Calculated properties

| Compound | Symmetry | Case | Functional | Result |
|---|---|---|---|---|
| monoclinic ScInSi₂O₇ | C2 | - | PBE | calculated lowest direct bandgap 3.641 eV |
| Al4Sb3As | Amm2 | +1.6% biaxial strain in the (001) plane | PBE | maximum distance from Al to its first-shell neighbors 2.723 Å; out-of-plane strain ε_⊥ for the (001) orientation -1.520 % |
| monoclinic Nb₂PtNiSi₂ | P2₁/m | - | PBEsol | calculated energy gap 0.00 eV |
| cubic SrPbCrNbO₆ | F-43m | -2.25% isotropic strain within the (001) plane | r²SCAN | largest single-site spin moment (m_max) 2.739 Bohr magnetons |
| rhombohedral PtPbSTe | R3m | - | MACE-MPA-0 (machine-learned potential) | bulk modulus 56 GPa |
| PbBr₂ | - | ultrathin sheet | r²SCAN | hole effective mass (harmonic mean over directions) 2.196 m₀; mean 2D Young's modulus 15.60 N/m |
| monoclinic InGaAs₂ | Cm | Cm ordered phase, 44% dissimilar pairs | PBE | E_form -0.28 eV atom⁻¹ |
| tetragonal TiNiSi₄ | P4/mmm | - | MACE-MPA-0 (machine-learned potential) | elastic modulus C44 89.95 GPa; Hill-averaged Poisson ratio 0.276; aggregate compressional wave velocity V_P 7.517 km/s; aggregate shear-wave velocity V_S 4.183 km/s; θ_D^el 564.0 K |